Simulation summary

HSE06 hybrid DFT predicts that a neutral Hf vacancy in Hf2Fe2Zn in P4/mbm (30-atom cell) (remark: doubtful) has a M_tot per cell of 25.38 μ_B. DFT (PBEsol) predicts that Co substituting for Ag in chalcopyrite AgInTe2 (on 1 of 8 sublattice sites) has a M_tot per cell of 2.074 μ_B and a highest spin magnetic moment among all atomic sites of 1.614 μ_B.